Simulation summary

crystal & space group & system & functional & result \\
\hline
orthorhombic KZrF5 & Immm & biaxial ε_∥ = -1.5%, (001) plane & DFT-r2SCAN & strain-induced change in total energy 3.354 meV/atom; half-trace of the in-plane stress tensor (compression negative) -1.859 GPa \\
rhombohedral WSTe & R3m & biaxial ε_∥ = -1%, (0001) plane & r2SCAN+rVV10 & strain-induced change in total energy 3.092 meV/atom; half-trace of the in-plane stress tensor (compression negative) -2.273 GPa \\
LaBiAl2O6 & R3 & +2% biaxial strain in the (0001) plane & DFT-PBEsol & strain-induced change in total energy 11.06 meV/atom; half-trace of the in-plane stress tensor (compression negative) 7.921 GPa \\
trigonal Th2NAsO & P3m1 & biaxial ε_∥ = +1%, (0001) plane & r2SCAN+D3(BJ)-ATM & strain-induced change in total energy 2.947 meV/atom; half-trace of the in-plane stress tensor (compression negative) 2.339 GPa \\
orthorhombic Sr4SiGeO8 & F222 & shear strain of +2.25% between the [100] and [001] directions & DFT-PBEsol & strain-induced change in total energy 0.671 meV/atom; shear stress τ 0.623 GPa \\
tetragonal NaLiCdTiO4 & I-4 & biaxial ε_∥ = -3%, (001) plane & DFT-r2SCAN & strain-induced change in total energy 3.801 meV/atom; half-trace of the in-plane stress tensor (compression negative) -1.604 GPa \\
macedonite (PbTiO3) & - & shear strain of +1.5% between the [110] and [001] directions & DFT-r2SCAN & strain-induced change in total energy 0.479 meV/atom; shear stress τ 0.773 GPa \\
tetragonal MgZnSe2 & P-4m2 & +2.25% biaxial strain parallel to (001), zero out-of-plane strain & mBEEF & strain-induced change in total energy 11.79 meV/atom; half-trace of the in-plane stress tensor (compression negative) 2.905 GPa \\
tetragonal Ga2At3 & I41/amd & biaxial ε_∥ = -1.5%, (110) plane & PET-MAD-S 1.6 (machine-learned potential) & strain-induced change in total energy 1.490 meV/atom; half-trace of the in-plane stress tensor (compression negative) -0.426 GPa \\
trigonal MgHg5Se4Te2 & P3m1 & biaxial ε_∥ = +1%, (0001) plane & DFT-r2SCAN & strain-induced change in total energy 1.490 meV/atom; half-trace of the in-plane stress tensor (compression negative) 0.766 GPa \\
rhombohedral In7As2Sb5 & R3m & ε_[11-20] = +1.5%, uniaxial & DFT-r2SCAN & strain-induced change in total energy 1.328 meV/atom; uniaxial normal stress (compression negative) 0.878 GPa \\
berndtite (SnS2) & P-3m1 & biaxial ε_∥ = -1.6%, (10-10) plane & r2SCAN+rVV10 & strain-induced change in total energy 3.771 meV/atom; half-trace of the in-plane stress tensor (compression negative) -1.491 GPa \\
In4AlN5 & Imm2 & -1.2% uniaxial strain along [010] & DFT-PBEsol & strain-induced change in total energy 1.135 meV/atom; uniaxial normal stress (compression negative) -2.122 GPa \\
rock-salt GaN & Fm-3m & -3% biaxial strain in the (111) plane, other dimensions held & DFT-r2SCAN & strain-induced change in total energy 36.70 meV/atom; half-trace of the in-plane stress tensor (compression negative) -22.41 GPa \\
PbCd3S4 & Cm & +3% biaxial strain in the (100) plane, other dimensions held & DFT-r2SCAN & strain-induced change in total energy 13.88 meV/atom; half-trace of the in-plane stress tensor (compression negative) 2.660 GPa \\
rhombohedral Ga2Al5P4Sb3 & R3m & biaxial ε_∥ = +3%, (11-20) plane & DFT-PBEsol & strain-induced change in total energy 17.77 meV/atom; half-trace of the in-plane stress tensor (compression negative) 3.932 GPa \\